GaAl2BP4 (P3m1), neutral Ga-on-P antisite (next to 1 B), 32-atom cell, from the pure elements by r2SCAN => energy of formation 2.42 eV
Zr2Nb2C3 (R-3m), neutral Zr vacancy, 28-atom cell by r2SCAN => mean radial displacement of the defect's first coordination shell (positive outward) 0.020 Å, largest host-atom relaxation distance 0.152 Å